Calculated properties

1. gas-phase abstraction Ru(cymene)(tmm) + F → Ru(cyclo[C(C(CH3)2)CHCHC(CH3)CHCH])(tmm) + HF, cymene: p-cymene, tmm: trimethylenemethane: transition-state theory with Eckart tunneling on r²SCAN-D4//ωB97X-D3(BJ) (remark: not checked against measurements; in ωB97M-V at 300 °C it's limited by collisions, so only an upper bound; overstated, as the saddle lies below the reactants) common logarithm of the high-pressure limiting rate coefficient in cm³ molecule⁻¹ s⁻¹ at 100 °C -9.3, common logarithm of the high-pressure limiting rate coefficient in cm³ molecule⁻¹ s⁻¹ at 200 °C -9.2, common logarithm of the high-pressure limiting rate coefficient in cm³ molecule⁻¹ s⁻¹ at 300 °C -9.2, common logarithm of the high-pressure limiting rate coefficient in cm³ molecule⁻¹ s⁻¹ at 400 °C -9.2
2. reaction Ir(EtCp)(CO)2* → Ir(cyclo[C(CHCH3)CHCHCHCH])(CO)2* + H* on Ir(111) precovered with 5.6 CO per nm², slab cell with a surface area of 1.61 nm²: RPBE//rev-vdW-DF2 (remark: any barrier to entering the layer is left out) transition-state energy referenced to the vapor-phase reactant 1.76 eV
3. polar orthorhombic HfO2 (space group Pca2_1) with 3.12% of the cations replaced by Si and 3.12% by Sn, stress-free cell, one SQS of composition Hf30SiSnO64, uniform +P to -P reversal, polar ↔ spacer layers: r²SCAN+rVV10 (remark: not checked against measurements) ΔE(reversed − initial), same dopant site occupancy 1.5 meV per formula unit, P_s = ΔP/2 along the c axis 47.6 μC cm⁻²
4. single Au adatom on 3% biaxially tensile-strained Co(0001): transition-state theory on r²SCAN+rVV10 with RPBE's prefactor (remark: not checked against measurements) Γ_hop per path in the easiest direction at 25 °C 1.2e+10 s⁻¹, Γ_hop per path in the easiest direction at 100 °C 2.9e+10 s⁻¹